formula & space group & case & functional & remark & result \\
\hline
theta-Al2O3 & C2/m & vacancy of Al next to interstitial H, in its lowest form at each charge & HSE06 & the supercell may bias an open shell's anisotropy; not checked against measurements & lowest principal elastic dipole moment at charge -1 and EF = Ev (positive sign: defect expands the lattice) -12.9 eV; elastic dipole tensor, middle principal component, q = -1, EF at VBM, positive if the defect expands the lattice -4.1 eV; highest principal component of the elastic dipole tensor, P_max (charge state -1, Fermi level at the valence band maximum, positive for expansion of the host) 8.2 eV \\
diamond cubic Si & - & Ir on a lattice site (Ir(Si)), defect charge 0, electron spin 1/2, point symmetry close to C_3v & r²SCAN on HSE06 geometries & - & total net spin on iridium atoms 0.22 electrons; total net spin on silicon atoms 0.78 electrons \\
first transition state in the aqueous cleavage of the B-F bond of [B(OH)2F-F]⁻ by water & - & 3 further explicit waters, in pure water, dissociative path; at this point: B-F breaks & B3LYP-D4/C-PCM & - & B-F bond distance (bond to the leaving group) 2.180 angstrom; absolute value of the imaginary frequency 132 cm-1 \\
Cu at the Rh(111)/TaN(0001) coincidence interface with Ta-terminated WC-type TaN & - & area per solute 1.00 nm², supercell with 16:13 surface cells, rotation angle 13.9°, in-plane strains in TaN of 1.5% and 1.5% & r2SCAN & this method missed its lab check; an idealized interface, with no sites tried inside the TaN; the host has moments that may be an artifact; the conductor would break within itself first & Rice-Wang change in work of separation per solute atom, solute on the TaN fracture surface (negative if embrittling) -0.25 eV; W_sep(segregated) − W_sep(clean) per unit area, solute on the TaN fracture surface -0.04 J/m2 \\